Calculated properties

Calculations on MgAu$_2$Al (P6$_3$/mmc) with SOGGA yield a mean atomic volume of 17.5 A^3/atom. With DFT (PBEsol), we obtain for LiScCu$_4$ (F$\bar{4}$3m) a theoretical bandgap of 0.00 eV. With DFT (PBEsol), we obtain for In$_4$AlPAs$_4$ (R3m) (uniaxially strained by -2% along [11$\bar{2}$0]) a mean atomic volume of 26.2 A^3/atom. With GFN1-xTB (tight binding), we obtain for SnGeSi$_6$ (Pmm2) (at a pressure of 3 GPa) a mean atomic volume of 22.5 A^3/atom. Calculations on LaRh2Zn3 (P6/mmm) (-1% uniaxial strain along [1-100]) with HISS yield a mean atomic volume of 17.6 A^3/atom. With DFT-LDA, we obtain for Cs2Ta2TeSSe4 (P1) (remark: doubtful: it includes the strain energy of another functional's geometry) a formation enthalpy of -0.97 eV/atom. Calculations on Pd$_3$In (Pm$\bar{3}$m) (biaxial ε$_∥$ = +1.5%, (111) plane) with OFR2 yield a theoretical bandgap of 0.00 eV. Calculations on LaZrNi2Ge2 (P-3m1) with r2SCAN meta-GGA (remark: without LO-TO splitting) yield a highest Γ-point phonon frequency of 239 cm-1. Calculations on Pb2SnSeS2 (C2/c) with DFT (PBEsol) yield a mean atomic volume of 26.0 A^3/atom. With DFT (PBEsol), we obtain for Li$_3$NbV$_2$Co$_3$Al$_3$ (Imm2) a v$_t$ (polycrystal) of 4.222 km s⁻¹ and a Θ$_D$ (elastic) of 608.0 K. Calculations on CoPdSi2 (Pmc21) with PBEsol+DMFT yield a theoretical bandgap of 0.00 eV. Calculations on HgZn3Te4 (Amm2) with DD-RSH-CAM yield a theoretical smallest direct gap of 1.597 eV. With SevenNet-0 (machine-learned potential), we obtain for PtAuAgIn (P4$_2$/mmc) a lowest optical phonon frequency at Γ (imaginary shown as negative) of 48.40 cm-1. With r2SCAN meta-GGA, we obtain for Rb$_4$OSe (P4/mmm) (remark: doubtful) a hole effective mass (harmonic mean over directions) of 3.691 m0. Calculations on AsSeCl (P3m1) with DFT-LDA yield a mean atomic volume of 22.6 A^3/atom. Calculations on NbTi$_3$Si$_2$Ge$_2$ (Pmmm) with DFT (PBEsol) yield a formation enthalpy of -0.51 eV/atom. Calculations on AlBP$_2$ (P$\bar{4}$m2) (biaxial ε$_∥$ = -0.5%, (001) plane) with HSE06 hybrid DFT yield a theoretical bandgap of 1.33 eV. With r²SCAN+SOC, we obtain for Ta$_2$Nb$_3$Ge (R$\bar{3}$m) a near-Fermi-level density of states (DOS, window half-width ≈ 0.2 eV) of 0.832 states/eV per atom. With DFT (PBEsol), we obtain for Sr2WO5 (C2/c) a Θ$_D$ (elastic) of 395.3 K. Calculations on Ru$_2$NiCu (R$\bar{3}$m) with PET-OMat-S (machine-learned potential) yield a lowest optical phonon frequency at Γ (imaginary shown as negative) of 84.74 cm-1. Calculations on Sc$_3$NiAl$_4$ (Im$\bar{3}$m) with vdW-DF-C09 yield a near-Fermi-level density of states (DOS, window half-width ≈ 0.4 eV) of 0.678 states/eV per atom. Calculations on HfTiNbPd (Cmm2) with HSE06 hybrid DFT yield a near-Fermi-level density of states (DOS, window half-width ≈ 0.4 eV) of 0.724 states/eV per atom. With HSEsol, we obtain for CoPt8 (I4/mmm) (at 15 GPa) a mean atomic volume of 13.9 A^3/atom. With MS2, we obtain for NbSe (P$\bar{6}$m2) a near-Fermi-level density of states (DOS, window half-width ≈ 0.2 eV) of 0.675 states/eV per atom and an average Fermi velocity of 5.207 10⁵ m/s.